DFT results

N incorporated on the O sublattice complexed with N incorporated on the O sublattice in theta-Al2O3 (C2/m) (charge +1, spin 1/2, on the O site with 3 Al at a mean 1.79 Å and the O site with 3 Al at a mean 1.79 Å, about C2h symmetry, nucleus: N with 1 N at 1.39 Å and 3 Al at 1.99 to 2.04 Å, part of the defect and with the most spin, mean of 2 alike) was studied in HSE06 hybrid DFT (remark: this charge is never the stable one), where its smallest-magnitude principal value of the ¹⁴N hyperfine tensor equals -10.5 MHz, its ¹⁴N principal hyperfine coupling constant (middle by magnitude) equals -11.2 MHz, its principal ¹⁴N hyperfine coupling constant of largest magnitude equals 53.2 MHz and its core-polarization contribution to the ¹⁴N isotropic hyperfine coupling constant equals -20.7 MHz.
Si incorporated on the Al sublattice complexed with Be incorporated on the Al sublattice in wurtzite AlN (charge +1, spin 1/2, about Cs symmetry, nucleus: N with 4 Al at 1.89 Å, 2.89 Å from the atom with the most spin) was studied in HSE06 hybrid DFT, where its smallest-magnitude principal value of the ¹⁴N hyperfine tensor equals 1.02 MHz, its ¹⁴N principal hyperfine coupling constant (middle by magnitude) equals 1.06 MHz, its principal ¹⁴N hyperfine coupling constant of largest magnitude equals 8.73 MHz and its core-polarization contribution to the ¹⁴N isotropic hyperfine coupling constant equals -2.39 MHz.
Within HSE06 hybrid DFT, Mg on B's site next to O on N's site in h-BN (P63/mmc) (at the measured lattice, charge +1, spin 1/2, about Cs symmetry, nucleus: N with 2 B at 1.42 to 1.43 Å and 1 Mg at 1.95 Å, with the most spin, mean of 2 alike) is found to have a smallest-magnitude principal value of the ¹⁴N hyperfine tensor of 21.3 MHz, a ¹⁴N principal hyperfine coupling constant (middle by magnitude) of 22.8 MHz, a principal ¹⁴N hyperfine coupling constant of largest magnitude of 85.8 MHz and a core-polarization contribution to the ¹⁴N isotropic hyperfine coupling constant of -20.9 MHz.
A substitutional N atom complexed with a substitutional Al atom in diamond-cubic Ge (at the measured lattice, charge -1, spin 1/2, about Cs symmetry, nucleus: N with 1 Al at 1.90 Å and 2 Ge at 1.94 to 1.95 Å, part of the defect, 2.87 Å from the atom with the most spin) was studied in HSE06 hybrid DFT (remark: this charge is never the stable one), where its smallest-magnitude principal value of the ¹⁴N hyperfine tensor equals 47.0 MHz, its ¹⁴N principal hyperfine coupling constant (middle by magnitude) equals 47.0 MHz, its principal ¹⁴N hyperfine coupling constant of largest magnitude equals 64.1 MHz and its core-polarization contribution to the ¹⁴N isotropic hyperfine coupling constant equals -5.25 MHz.
Ag incorporated on the Si sublattice in beta-Si3N4 (P63/m) (charge -2, spin 1/2, about Cs symmetry, nucleus: N with 3 Si at 1.72 to 1.75 Å, 4.58 Å from the atom with the most spin) was studied in HSE06 hybrid DFT, where its smallest-magnitude principal value of the ¹⁴N hyperfine tensor equals 4.10 MHz, its ¹⁴N principal hyperfine coupling constant (middle by magnitude) equals 4.19 MHz, its principal ¹⁴N hyperfine coupling constant of largest magnitude equals 8.90 MHz and its core-polarization contribution to the ¹⁴N isotropic hyperfine coupling constant equals -1.43 MHz.
Within HSE06 hybrid DFT, B on Si's site next to N on O's site in Si2N2O (Cmc21) (charge 0, spin 1, about C1 symmetry, nucleus: N with 1 B at 1.56 Å and 2 Si at 1.73 Å, 2.45 Å from the atom with the most spin) is found to have a smallest-magnitude principal value of the ¹⁴N hyperfine tensor of 5.10 MHz, a ¹⁴N principal hyperfine coupling constant (middle by magnitude) of 5.28 MHz, a principal ¹⁴N hyperfine coupling constant of largest magnitude of 15.0 MHz and a core-polarization contribution to the ¹⁴N isotropic hyperfine coupling constant of -3.05 MHz.